DFT results

## hexagonal La2O3 (space group P-3m1), Hf on La's site next to interstitial O, charge +2, spin 1/2, about C1 symmetry, nucleus: La with 8 O at 2.34 to 3.14 Å, 4.88 Å from the atom with the most spin
hybrid DFT (HSE06) results
remark: the isotropic part lacks core polarization
A_iso(¹³⁹La): 5.83 MHz
lanthanum-139 axial hyperfine parameter b (with A∥ = a + 2b): 4.32 MHz